Calculated properties

Calculations on a surface Hf atom (bonded to 6 O, and to O of the adsorbate; 1.7 Å below the adsorbate-free surface's top heavy atom) beside the adsorbed product of the step O-HfCl3* + H2O → O-HfCl2(OH)* + HCl (earlier: HfCl4 binds at O-H and loses Cl as HCl) on (-111)-oriented monoclinic HfO2 after surface hydroxylation (2.3 × 10¹⁴ terminal and 2.3 × 10¹⁴ bridging OH groups/cm²) (coverage 0.76 × 10¹⁴ cm⁻²) with HSE06 ΔSCF on r2SCAN+rVV10 geometries (remark: its lab check passed, but had no case like this; its calibration, in a metal, may not carry over; the product may have lower forms; less sure for a transition metal in a compound) yield a Hf 4f7/2 BE (vs. E_vac of the adsorbate-free surface, one-point calibration to experiment) of 21.40 eV.